cubic Al3Sc [Pm-3m, cubic], vacancy-assisted Zn migration, Al sublattice, paired with V_Al, rich limits at the elemental references or the onset of spontaneous vacancy formation, other compounds not considered
functional: optB86b-vdW on r2SCAN geometries
remark: the same calculation in r2SCAN missed its lab check; diffusion in real samples may be far faster
Q with thermal equilibrium vacancies (Al-rich limit): 2.45 eV
Q with thermal equilibrium vacancies (Sc-rich limit): 1.81 eV

tetragonal MoSi2 [I4/mmm, tetragonal], vacancy-assisted Pt migration, Mo sublattice, paired with V_Mo, rich limits at the elemental references or the onset of spontaneous vacancy formation, other compounds not considered
functional: PBEsol on r2SCAN geometries
remark: the same calculation in r2SCAN missed its lab check; may not be converged with the cell's size; an upper bound; diffusion in real samples may be far faster
Q with thermal equilibrium vacancies (Mo-rich limit): 9.71 eV
Q with thermal equilibrium vacancies (Si-rich limit): 7.91 eV

tetragonal TiAl3 [I4/mmm, tetragonal], vacancy-assisted Fe migration, Al sublattice, paired with V_Al, rich limits at the elemental references or the onset of spontaneous vacancy formation, other compounds not considered
functional: PBEsol on r2SCAN geometries
remark: the same calculation in r2SCAN missed its lab check; an upper bound; diffusion in real samples may be far faster
Q with thermal equilibrium vacancies (Ti-rich limit): 2.65 eV
Q with thermal equilibrium vacancies (Al-rich limit): 3.19 eV

tetragonal Ti2N [P4_2/mnm, tetragonal], vacancy-assisted Ag migration, Ti sublattice, paired with V_Ti, rich limits at the elemental references or the onset of spontaneous vacancy formation, other compounds not considered
functional: PBEsol on r2SCAN geometries
remark: the same calculation in r2SCAN missed its lab check; diffusion in real samples may be far faster
Q with thermal equilibrium vacancies (Ti-rich limit): 5.83 eV
Q with thermal equilibrium vacancies (N-rich limit): 3.62 eV

tetragonal WSi2 [I4/mmm, tetragonal], vacancy-assisted Ni migration, Si sublattice, paired with V_Si, rich limits at the elemental references or the onset of spontaneous vacancy formation, other compounds not considered
functional: PBEsol on r2SCAN geometries
remark: the same calculation in r2SCAN missed its lab check; may not be converged with the cell's size; a lower, disordered structure isn't counted; diffusion in real samples may be far faster
Q with thermal equilibrium vacancies (W-rich limit): 2.56 eV
Q with thermal equilibrium vacancies (Si-rich limit): 3.23 eV

cubic NiAl [Pm-3m, cubic], vacancy-assisted Zn migration, Ni sublattice, paired with V_Ni, rich limits at the elemental references or the onset of spontaneous vacancy formation, other compounds not considered
functional: RPBE on r2SCAN geometries
remark: the same calculation in r2SCAN missed its lab check; an upper bound; diffusion in real samples may be far faster
Q with thermal equilibrium vacancies (Ni-rich limit): 3.45 eV
Q with thermal equilibrium vacancies (Al-rich limit): 2.41 eV

W [Im-3m], Ag migration by the vacancy mechanism, on W's site, paired with a vacancy of W
functional: RPBE on r2SCAN geometries
remark: the same calculation in r2SCAN missed its lab check on differences between solutes
activation energy of diffusion with equilibrium vacancies: 4.38 eV
Ea for diffusion at constant cv: 1.14 eV

cubic ZrN [Fm-3m, cubic], vacancy-assisted Zn migration, N sublattice, paired with V_N, rich limits at the elemental references or the onset of spontaneous vacancy formation, other compounds not considered
functional: optB86b-vdW on r2SCAN geometries
remark: the same calculation in r2SCAN missed its lab check; diffusion in real samples may be far faster
Q with thermal equilibrium vacancies (Zr-rich limit): 2.93 eV
Q with thermal equilibrium vacancies (N-rich limit): 5.75 eV

orthorhombic TiSi2 [Fddd, orthorhombic], vacancy-assisted Ge migration, Si-site species + V_Si pair, cell setting a < b < c, chemical-potential range cut off by elemental precipitation or spontaneous vacancies, stability against other compounds not imposed
functional: r2SCAN meta-GGA
remark: this method missed its lab check; diffusion in real samples may be far faster
Q with thermal equilibrium vacancies (Ti-rich limit): 2.08 eV
Q with thermal equilibrium vacancies (Si-rich limit): 2.87 eV

cubic RuAl [Pm-3m, cubic], vacancy-assisted Mg migration, Al sublattice, paired with V_Al, rich limits at the elemental references or the onset of spontaneous vacancy formation, other compounds not considered
functional: r2SCAN meta-GGA
remark: this method missed its lab check; a structure wasn't relaxed in its final electronic state; an upper bound; the vacancy wasn't relaxed in its final electronic state; diffusion in real samples may be far faster
Q with thermal equilibrium vacancies (Ru-rich limit): 5.61 eV
Q with thermal equilibrium vacancies (Al-rich limit): 7.04 eV

hexagonal TaSi2 [P6_222, hexagonal], vacancy-assisted Pt migration, Si sublattice, paired with V_Si, rich limits at the elemental references or the onset of spontaneous vacancy formation, other compounds not considered
functional: optB86b-vdW on r2SCAN geometries
remark: the same calculation in r2SCAN missed its lab check; diffusion in real samples may be far faster
Q with thermal equilibrium vacancies (Ta-rich limit): 2.15 eV
Q with thermal equilibrium vacancies (Si-rich limit): 2.83 eV

hexagonal Zr [P6_3/mmc, hexagonal], vacancy-assisted Cu migration, occupying the Zr lattice site, associated with a missing Zr atom
functional: r2SCAN meta-GGA
remark: this method missed its lab check on differences between solutes
activation energy of diffusion with equilibrium vacancies: 3.07 eV
Ea for diffusion at constant cv: 0.78 eV